InAs (110) surface, otherwise clean, reaction C2H5* + H* → C2H6(g) (recombinative desorption) at two top atoms that face each other across a trough (In-C2H5 and As-H), 1.57 nm² slab cell / ωB97M-V//r2SCAN+rVV10 (remark: not checked against measurements) / reaction energy (to the separated products) -0.78 eV / reaction energy (to the adsorbed products, before desorption) -1.10 eV / desorption energy of the gaseous product 0.32 eV
Si₄₀C₄₄H₆₀ model of a-SiC:H at 42 at% H, reaction Si-H + H2S → Si-SH + H2 of one molecule with one Si-H bond, lowest located in a site search for this bond type / r2SCAN+rVV10 (remark: this method missed its lab check on reaction energies; the glass is a bond-switching model) / reaction energy (from the free gas and the empty glass, with the by-product removed to the gas, negative if favourable) -0.75 eV
surface reaction Ta(CH₃O)₂(NH₂)(ads) + H(ads) → Ta(CH₃O)(NH₂)(ads) + CH₃OH(ads) on N-terminated ε-TaN(101̄1) / optB88-vdW//rev-vdW-DF2 (remark: this method puts whole depositions too far uphill) / reaction energy (each species adsorbed separately) 1.47 eV
N₂H₄* dissociation to NH₂NH* and H* on the Ir(211) surface at a Cp precoverage of 1.6 nm⁻², simulation cell of 1.82 nm² in the surface plane / rev-vdW-DF2 (remark: not checked against measurements) / reaction energy (each species adsorbed separately) -0.70 eV
CH₃CH₂OH(ads) → CH₃CH₂O(ads) + H(ads) on Ru(0001) at a PF₃ precoverage of 2.9 nm⁻², simulation cell of 1.02 nm² in the surface plane / r2SCAN+rVV10//rev-vdW-DF2 (remark: not checked against measurements) / reaction energy (each species adsorbed separately) -0.64 eV
bond-breaking step HCHO* → CH₂* + O* on chlorine-precovered molybdenum (110), 8.9 Cl nm⁻², simulation cell of 1.12 nm² in the surface plane / optB88-vdW//rev-vdW-DF2 (remark: not checked against measurements; the layer rearranges into a higher form than its reference, and a lower one may exist) / reaction energy (each species adsorbed separately) -1.26 eV
amorphous Si₂₈B₆P₄O₇₅ (BPSG, 3 B : 2 P : 14 Si), reaction Si-O + CH3OH → Si-OCH3 + H-O of one molecule with one Si-O bond, one representative site, d(Si–O) = 1.62 Å, ∠Si–O–Si = 143°, attacked Si bound to 4 O, leaving O to 2 Si / rev-vdW-DF2 on r2SCAN+rVV10 geometries (remark: the same calculation in r2SCAN+rVV10 missed its lab check on reaction energies; the glass is a bond-switching model) / reaction energy (from the free gas and the empty glass, negative if favourable) 0.45 eV
the reaction Al(CH3)3* → Al(CH3)2* + CH3* on Al/Co-terminated CoAl(110) precovered with 6.6 CH3 per nm², 0.91 nm² cell / r2SCAN+rVV10//rev-vdW-DF2 (remark: this method puts whole depositions too far uphill; the layer rearranges into a higher form than its reference, and a lower one may exist; an adsorbed state may be short-lived; the slab's lower magnetic state isn't used) / reaction energy (each species adsorbed separately) 0.00 eV
the reaction CH2CN* → CHCN* + H* on Al/Cu-terminated η2-CuAl(001) (axes b < c < a) / rev-vdW-DF2 (remark: not checked against measurements) / reaction energy (each species adsorbed separately) 0.31 eV
the reaction AlH(CH3)2* + NiCl2* → AlH(CH3)2Cl* + NiCl* on Al-terminated NiAl(100) / optB88-vdW//rev-vdW-DF2 (remark: this method puts whole depositions too far uphill; a bond is so stretched that an adsorbate may be little more than its pieces) / reaction energy (each species adsorbed separately) -0.05 eV
SiI₂CH₂CHCH₂* → CH₂CHCH₂* + SiI₂* on Co/Si-terminated CoSi₂(110) / optB88-vdW//rev-vdW-DF2 (remark: not checked against measurements; an adsorbate has partly split) / reaction energy (each species adsorbed separately) 0.52 eV
a-SiO_x with x = 1.75 (simulation cell: Si₄₀O₇₀), reaction Si-O + HCl → Si-Cl + H-O of one molecule with one Si-O bond, one Si–O–Si linkage of 146° picked for low TS energy, reacting bond 1.65 Å, with 3 O and 1 Si on the attacked Si and 2 Si on the leaving O / r2SCAN on r2SCAN+rVV10 geometries (remark: the same calculation in r2SCAN+rVV10 missed its lab check on reaction energies; the glass is a bond-switching model) / reaction energy (from the free gas and the empty glass, negative if favourable) 0.19 eV